Calculated properties

According to r²SCAN, rhombohedral Ga$_3$O$_3$N (R-3m) has a volumetric mass density of 6.25 g cm⁻³, an E$_{compound}$ − E$_{competing}$ phases of 46 meV per atom and a cohesive energy per atom of 4.71 eV/atom. According to r²SCAN+rVV10, the (111) facet of monoclinic sodium sulfhydrate (NaSH) (P2$_1$/m) has a surface energy γ of 0.31 J m⁻².